Computed values

Formula & Space group & System & Theory & Remark & Result \\
\hline
monoclinic BaCO$_3$ & - & neutral O vacancy defect (Vac$_{O}$) (site 1 of 2), 40-atom host supercell & HSE06 & - & calculated width of the largest electronic gap close to E$_F$ 4.407 eV; calculated energy gap between occupied and unoccupied states 4.407 eV \\
KCrOsO6 & P312 & - & r²SCAN & not the ground state & length of lattice vector a 5.100 Å; c-axis length 5.863 Å; crystal density 4.744 g/cm^3; average nearest-neighbour interatomic distance 1.967 Å; separation of the closest pair of atoms 1.864 Å \\
Al1 Mn1(101) surface & I4$_1$/amd & 13.2 Å slab & PBEsol & - & average nearest-neighbour interatomic distance 2.549 Å; film thickness t from the outermost nuclear positions 12.21 Å; separation of the closest pair of atoms 2.530 Å \\
ZrNb2C2 & Immm & - & r²SCAN & - & atomic volume 14.2 Å^3/atom \\
Sc2Ir5B2Si & P4/mbm & - & optB88-vdW & - & density of electronic states g(E) within roughly 0.4 eV on either side of the Fermi level 0.259 states/eV per atom \\
Mn1 Mo1 Sc2 & P4mm & - & PBEsol & - & density of electronic states g(E) within roughly 0.2 eV on either side of the Fermi level 0.969 states/eV per atom; average electron speed at the Fermi level 2.340 10⁵ m/s; G$_H$ 50.63 GPa; isotropic Young's modulus in the Voigt–Reuss–Hill (VRH) scheme 130.0 GPa; elastic constant C$_{11}$ 243.6 GPa; elastic constant C$_{12}$ 39.65 GPa \\
ordered W$_{0.75}$Mo$_{0.25}$C & P$\bar{6}$m2 & neutral Mo vacancy defect (Vac$_{Mo}$), 32-atom simulation cell, with respect to the elemental phases & MACE-MPA-0 (machine-learned potential) & - & E$_f$ 4.79 eV \\
Hf3Ti5N8 & R-3m & O substituting for N (site 3 of 4), 12.5% O & HSE06 & - & density of electronic states g(E) within roughly 0.4 eV on either side of the Fermi level 0.314 states/eV per atom \\